First-principles data

[GGA-PBEsol] a-SiO2 with 4.1 surface OH sites per nm², band of the O-H stretch of hydrogen-bonded OH bonded to Si (the lower in wavenumber of 2 such; one mode per cell) at the reacting site after the step O-H* + O-Hf(OH)3* → (O)2Hf(OH)2* + H2O (earlier: HfCl4 binds at O-H and loses Cl as HCl, then H2O replaces the grafted group's Cl with OH, releasing HCl (three times)), 1.5 nm² cell (remark: one small patch, and a learned potential made the glass; the product may have lower forms): mean length of the stretching bonds = 1.011 Å
[r²SCAN] IGZO in #10, lithium–nitrogen complex (Li_Zn–N_O), with its cations ordered, on the O site with 2 Ga + 2 Zn neighbours at a mean 2.03 Å, net spin 2 μB at charge +2 and 1 μB at charge +1, in a metastable form at charge +2 (remark: one charge is never the lowest (negative U); one charge would lose its carrier to a band; from an extrapolated curve; such barriers missed their lab check, and real ones can be far lower): classical capture barrier from the configuration-coordinate curves (electron capture at charge +2) = 0.05 eV, Marcus capture barrier (electron capture at charge +2) = 0.10 eV, classical capture barrier from the configuration-coordinate curves (hole capture at charge +1) = 0.32 eV, Marcus capture barrier (hole capture at charge +1) = 0.32 eV
[transition-state theory on r2SCAN+rVV10] a single Zn adatom at an A step (with a square microfacet) of Zn(0001) (remark: this method missed its lab check on barriers): rate per path of hopping along the step's foot (25 °C) = 7.2e+08 s⁻¹, rate per path of hopping along the step's foot (100 °C) = 3.8e+09 s⁻¹, rate per path of hopping along the step's foot (250 °C) = 2.5e+10 s⁻¹, rate per path of hopping along the step's foot (400 °C) = 7.2e+10 s⁻¹
[ωB97M-V/C-PCM//B3LYP-D4] Si-H bond scission in Si(SiH3)2(OH)-H by OH⁻ and N(CH3)4⁺ in aqueous solution (model of silicon), 3 further explicit waters, etchant at 1 mol/L, its parts already together, an alternative to the lowest path found, associative path (remark: this method missed its lab check): Gibbs energy barrier at 25 °C (largest rise from the reactants or any minimum reached first) = 55.9 kJ/mol
[harmonic transition-state theory on rev-vdW-DF2] reaction Mo(CH2CHCH2)Cp(CO)2* → Mo(cyclo[CCHCHCHCH])(CH2CHCH2)(CO)2* + H* on Mo(321) precovered with 10.8 O per nm², 1.67 nm² cell (remark: this method missed its lab check on clean surfaces' barriers; the barrier may be far too high, as the path may not begin at the reactant's lowest pose; any barrier to entering the layer is left out; may be too fast, as any rise to the separated fragments isn't counted): log10 of the reaction probability per collision from the gas (300 °C, if the layer doesn't block it) = -7.1
[r2SCAN on r2SCAN+rVV10 geometries] HfO2 in the amorphous state, one triplet O2 molecule, at one cell's bottleneck, centred 1.52 Å from the nearest atom of the undisturbed glass, closest contact O to O 2.11 Å (remark: not checked against measurements; a learned potential made the glass; bonds of the glass change; the search can miss sites where the gas takes an electron or reacts; for the intact gas, which may also react with the glass; the gas only turns or shifts at the saddle; the gas is partly an ion, which semilocal DFT favours; some of the gas's spin passes to the glass; a lower path may be missing): barrier to permeation (highest point of the easiest path through the glass, relative to the free gas) = 4.18 eV, barrier to diffusion (highest point of the easiest path through the glass, relative to the lowest site) = 2.09 eV
[HISS] O-vacancy defect with NH added, near the a-HfO2/a-InGaZn4O7 heterointerface, 0.2 Å into the amorphous HfO2 from interface 1 (remark: one site in one model; the passivant doesn't stay bonded at the defect; the defect moves or rebonds away from this site; includes a wider rearrangement of the stack; its depth differs with its charge; the same calculation in HSE06 missed its lab check): transition level above valence band of amorphous InGaZn4O7 (+4/+3) = 2.00 eV
[rev-vdW-DF2] alpha-phase Al2O3 with a clean exposed (1-102) plane, ordered monolayer of the alcohol C12H26O (R-OH → RO* + H*, R = dodecyl, H* on a surface anion), 2.74 molecules per nm², 2 per cell (remark: this kind of calculation missed its lab check): monolayer thickness (from the uncoated surface's top atom to the molecules', not counting H) = 8.6 Å
[HSE] P21/c Hf0.5Zr0.5O2 with 3.12% of the cations replaced by Ge and 3.12% by Ce, stress-free, one quasi-random Hf15Zr15GeCeO64 cell: mean static permittivity (at fixed strain) = 18.7, lowest principal static permittivity (at fixed strain) = 16.1, middle principal static permittivity (at fixed strain) = 19.0, highest principal static permittivity (at fixed strain) = 21.0
[PBEsol ΔSCF on HSE06 geometries] SiO2/Si(001) interface, O atom (bonded to 2 Si at 1.64 Å with an angle of 145°; 5.0 Å from the defect's centre; 0.7 Å into the Si from the interface) at P on Si's site with added H (charge 0; 3.2 Å into the Si from the interface) in a stack (remark: atoms' shifts narrowly missed their lab check; one small model of the interface; includes this model's interface dipole): core-level O 1s binding-energy shift (relative to the mean line inside the amorphous SiO2 without the defect) = -1.29 eV, initial-state part of the O 1s shift (relative to the mean line inside the amorphous SiO2 without the defect) = 0.13 eV, final-state (screening) part of the O 1s shift (relative to the mean line inside the amorphous SiO2 without the defect) = -1.42 eV
[r²SCAN] 4H-silicon carbide, carbon–silicon divacancy (Va_C–Va_Si), in its lowest form at each charge (remark: not checked against measurements): lowest principal value of the elastic dipole (positive if it expands the crystal) (charge -1, Fermi level at the valence band top) = -7.8 eV, middle principal value of the elastic dipole (positive if it expands the crystal) (charge -1, Fermi level at the valence band top) = 0.4 eV, highest principal value of the elastic dipole (positive if it expands the crystal) (charge -1, Fermi level at the valence band top) = 5.9 eV
[PBE0-D3(BJ)/SMD//B3LYP-D4] aqueous oxidation of the Si-B bond of SiF3-BH3⁻ (a cluster model of boron-doped silicon) by peracetic acid, 3 further explicit waters, etchant at 1 mol/L, an alternative to the lowest path found, one-step oxidation (remark: this method missed its lab check): Gibbs energy barrier at 25 °C (largest rise from the reactants or any minimum reached first) = 102.5 kJ/mol